DFT results

Formula	System	Theory	Remark	Result
amorphous GeSe	reaction Ge-Se + H2 → Ge-H + H-Se of one molecule with one Ge-Se bond, at one 2.53 Å bond picked for a low transition state, with the attacked Ge bonded to 2 Se and 1 Ge, and the leaving Se to 2 Ge at an angle of 99° to the bond	PBE0-D3(BJ) on r2SCAN+rVV10 geometries	a learned potential made the glass; the highest of 2 saddles; a higher saddle may lie on the way	calculated Γ-point band gap of the cell at the transition state 2.04 eV
amorphous SiOCN network in which 11% of the atoms are hydrogen (simulation cell Si40O40N18C10H14)	reaction Si-O + HBr → Si-Br + H-O of one molecule with one Si-O bond, for one 1.63 Å Si–O bond chosen for its low-energy transition state, attacked Si coordinated by 4 O, leaving O by 2 Si, Si–O–Si angle 156°	PBE0-D3(BJ) on r2SCAN+rVV10 geometries	the glass is a bond-switching model	calculated HOMO–LUMO gap at Γ of the initial molecule-free cell 6.46 eV; calculated Γ-point band gap of the supercell in the pre-reaction complex 6.47 eV; calculated Γ-point band gap of the cell at the transition state 6.17 eV; calculated Γ-point band gap of the product supercell 6.41 eV